DFT results

compound & symmetry & theory & spin-orbit-corrected cohesive energy E_coh [eV/atom] \\
\hline
C5H14Cl2N2O3Pt & P-1 & r²SCAN+rVV10 & 3.99 \\
C26H32Cl4N4O2Pt & P-1 & r²SCAN+rVV10 & 4.65 \\
ZrTi2PtN & P4/mmm & r2SCAN & 6.26 \\
Lu2W3O12 & C2/c & r2SCAN & 6.66 \\
tantalum pentafluoride (TaF5) & C2/c & r²SCAN+rVV10 & 5.46 \\
Na4OsH6 & R-3c & r2SCAN & 2.70 \\
Hf3ZrN3 & I-43m & r2SCAN & 7.07 \\
potassium aluminum tungstate (KAlW2O8) & P-3m1 & r2SCAN & 6.08 \\
Y2Hf4Al3N3 & C2/c & r2SCAN & 6.00 \\
HfVIrAl & F-43m & r2SCAN & 6.00 \\
Na2CaHfO4 & P2/m & r2SCAN & 5.60 \\
Na2Ca2WO6 & C2/m & r2SCAN & 5.43 \\